| compound | space group | case | functional | remark | lowest principal value of the elastic dipole tensor for q = +1, E_F = E_VBM (positive = expansive) [eV] | intermediate principal component of the defect elastic dipole in charge state +1, Fermi energy at the valence-band maximum, positive for a defect that expands the host [eV] | largest principal elastic dipole component, q = +1, Fermi level referenced to and set at the VBM (positive sign for lattice dilation) [eV] |
|---|---|---|---|---|---|---|---|
| IGZO | P2/m | Al_Zn-N_O, cation-ordered supercell, global-minimum configuration found per charge state | r²SCAN | the supercell may bias an open shell's anisotropy; not checked against measurements | -3.8 | -2.9 | 2.7 |